Computed values

RbKHgO$_{2}$ (I4mm) by LDA (remark: doubtful: it includes the strain energy of another functional's geometry) => formation enthalpy -1.25 eV/atom
PtCu$_{2}$In (P4/mmm) by r²SCAN => room-temperature resistivity 9.0 μΩ cm
ScSbSe (I4/mmm) by LDA (remark: doubtful: it includes the strain energy of another functional's geometry) => formation enthalpy -1.08 eV/atom
RbBaAs (P4/nmm) by PET-OMat-S+D3(BJ) (machine-learned potential) => single-crystal elastic constant C44 4.72 GPa, Poisson's ratio (Voigt–Reuss–Hill average) 0.323, longitudinal wave velocity of the polycrystalline aggregate 2.671 km s⁻¹, isotropic aggregate V$_{S}$ 1.365 km s⁻¹, elastic Debye temperature θ$_{D}$ 130.0 K
rhombohedral diantimony tritelluride, +2.4% shear, axes [11-20] and [0001] by HSEsol => calculated electronic band gap 0.38 eV; vs observed: unstrained Sb2Te3 (rhombohedral, R-3m): band gap = 0.3 eV
Ti$_{2}$TaMo$_{3}$ (Cmm2) by PET-OMAD-S (machine-learned potential) => V/N 15.8 A^3/atom
FeSi-type ruthenium monosilicide, ε = +3% along [001], all other strain components zero by rVV10 => strain energy 9.312 meV/atom, uniaxial stress σ (positive in tension) 6.973 GPa
ZnNiP (P4/nmm) by PBEsol => bulk elastic modulus 143 GPa